Calculated properties

| formula | symmetry | case | method | remark | result |
|---|---|---|---|---|---|
| RuCp2 adsorbed on hydroxylated α-Al2O3(0001), with 5.1 terminal OH and 5.1 bridging OH per nm² | - | intact molecule, surface coverage 0.73 nm^-2 | r2SCAN+rVV10 | a bond of the surface opens | sum of the net atomic Bader charges over the adsorbate 0.11 e; vacuum level shift ΔE_vac due to adsorption -1.29 eV |
| a single W adatom at a B step (with a triangular microfacet) of Mg(0001) | - | - | r2SCAN+rVV10 | this method missed its lab check on metal adatoms; functionals disagree on its spin; one such structure, met by chance | adsorption energy from the isolated gas-phase atom, surface-incorporated or rearranged configuration -4.998 eV |
| oxidation of the Si–Ge bond in the SiGe cluster model Si(OH)F2-GeH3 by HO2⁻ in water | - | stepwise oxidation mechanism, 3 additional explicit waters, etchant concentration 1 mol/L | B3LYP-D4/C-PCM | this method missed its lab check; another of the molecules may react from a side branch more easily; rough, as its top isn't a saddle; ωB97M-V's barriers for Ge and SiGe are far above those from measured etch rates | free energy rise between the two structures that determine the ωB97M-V barrier (25 °C) 49.2 kJ mol⁻¹ |
| 4H-CSi | - | complex formed by boron incorporated on the silicon sublattice and sulfur incorporated on the carbon sublattice (B_Si–S_C), 4H polytype, charge 0, spin 1/2, on the hexagonal site of C and the hexagonal site of Si, about Cs symmetry, nucleus: S with 1 B at 2.09 Å and 3 Si at 2.18 to 2.23 Å, part of the defect, 2.23 Å from the atom with the most spin | HSE06 | the cell is far too small for this state; sensitive to the k-mesh; the isotropic part lacks core polarization | ³³S hfcc a_iso 52.9 MHz; anisotropic ³³S hyperfine parameter b (A∥ = a + 2b) 1.66 MHz |
| gallium zinc oxide (amorphous, 1 Ga per 1 Zn) | - | O atom (neighbours Ga at 1.82 Å (which has 4 O), Ga at 1.93 Å (5 O), Zn at 2.01 Å (4 O); 1.91 Å from the defect) at an O vacancy (charge +2; the missing O was bonded to 2 Ga and 1 Zn; nearest metals Zn at 2.1 Å, Ga at 2.1 Å, Ga at 2.5 Å, Ga at 3.1 Å and Ga at 3.7 Å), broadening width 1 eV, energies corrected to reproduce the experimental peak in ZnO | LAK with a full core hole on r2SCAN geometries | such values missed their lab check; a learned potential made the glass; includes a lasting rearrangement of the glass | photon energy at which the O K-edge absorption cross section first reaches 0.25 Mb 532.18 eV; O K-edge absorption centroid position in the 528–548 eV window 538.56 eV; O K-edge XAS peak position (1st of 2 peaks) 534.5 eV; position of the 2nd of 2 oxygen K-edge absorption peaks 542.2 eV |
| gas-phase dissociation SbCl3(PMe3) → SbCl2(PMe3) + Cl | - | - | CCSD(T)//ωB97X-D3(BJ) | not checked against measurements | energy required to break the bond at T = 0 K 3.29 eV |
| NiSi2 | No. 225 | gold incorporated on the nickel sublattice (Au_Ni) | r²SCAN | not checked against measurements | Au impurity formation energy, referenced to bulk Au and bulk Ni 2.91 eV |
| 5-atom Ni nanocluster on the CH3-capped Si(111) surface, one CH3 per top Si atom | - | lowest total energy among the structures sampled, no cluster-surface reaction | r2SCAN+rVV10 | this method missed its lab check; an atom lies within the surface; the lowest form lies wholly beneath the top layer; a larger cell may hold a lower, longer shape | per-atom dissociation energy of the supported cluster into isolated adatoms 0.26 eV; E_(N−1) + E1 − EN (adsorbed clusters and isolated adatom) 0.21 eV; ΔE per atom relative to bulk metal 0.54 eV; E_frag (3 + 2 atoms, fragments adsorbed) 0.84 eV |
| ferroelectric LiNbO3 | - | scandium incorporated on the niobium sublattice (Sc_Nb) | DD-RSH-CAM | this charge state isn't settled | nearest-neighbour distance dNN of Sc (neighbour: O), charge -2 2.02 Å; distance of the Sc atom from the lattice site, charge -2 0.06 Å |
| ordered ZnSe0.25S0.75 | No. 215 | iodine incorporated on the selenium sublattice (I_Se), atomically ordered alloy, each species in equilibrium with its pure elemental phase | HSE06 | not checked against measurements | defect formation energy with EF halfway between the VBM and CBM 1.09 eV; defect charge state q (EF at midgap) 1 e; formation energy in the +1 charge state with the Fermi level at the valence band maximum -0.42 eV |
| an adatom of Li on free-standing monolayer 1T-HfS2 | - | - | rev-vdW-DF2 | depends on the cell's size; not checked against measurements | neutral-state formation energy with body-centred cubic lithium as the reference phase -1.31 eV |
| monoclinic HfO2 | - | complex formed by calcium incorporated on the hafnium sublattice and hydrogen at an interstitial site (Ca_Hf–H_i), μ_tot(q = +1) = 0 μB, μ_tot(q = 0) = 1 μB, q = 0 in a metastable atomic configuration | HISS | one charge is never the lowest (negative U); the carrier changes its orbital on the way; one vibration describes it poorly; the host also self-traps holes; such barriers missed their lab check, and real ones can be far lower | Eb,p (classical, CC diagram, q = 0 before capture) 0.88 eV |
| N in place of O with additional F near the interface of amorphous SiO2 atop amorphous InGaZnO4 in model 2 | - | in the amorphous InGaZnO4, 3.5 Å away from interface 1 | HSE06 | one site in one model; a metastable level; the glass itself may hold the carrier; includes a wider rearrangement of the stack; its depth differs with its charge; this method missed its lab check | 0/-1 trap level above the valence band edge of amorphous InGaZnO4 2.26 eV |
| ordered In0.5Al0.5P | No. 115 | barium incorporated on the indium sublattice (Ba_In), atoms exchanged with reservoirs of the pure elements | r2SCAN with HSE06 band edges | not converged with the cell's size; not checked against measurements | defect formation energy with EF halfway between the VBM and CBM 1.11 eV; defect charge state q (EF at midgap) -1 e |
| Hf on Si's site near the interface of monoclinic HfO2(001) on amorphous SiO2 | - | interface 2, depth 2.6 Å into a-SiO2, 4 oxygen neighbors | TASK | one site in one model; includes a wider rearrangement of the stack; involves a charge at which the stack's own anions bond to each other; its depth differs with its charge; the same calculation in HSE06 missed its lab check | Et − EV (+2/0, m-HfO2) 0.53 eV |
| β-Si3N4(10-10) with a mixed termination of 4.5 NH2 nm⁻² and 4.5 NH nm⁻² | - | etch step (*N)3Si(NH2) + HF(g) + H2O(g) → (*N)2SiF(NH2) + *NH + H2O(g) (HF breaking the Si-N back bond, with H2O as the proton's relay), simulation cell of 1.32 nm² | r2SCAN+rVV10 | - | highest occupied level of the slab relative to the vacuum level before reaction -4.84 eV; E_LUMO (slab, before reaction, vs. vacuum) -0.72 eV; highest occupied eigenvalue of the reacted slab, referenced to the vacuum level, with no gas-phase products present -5.01 eV; E_LUMO − E_vac of the slab (after the step, any gaseous product desorbed) -0.78 eV |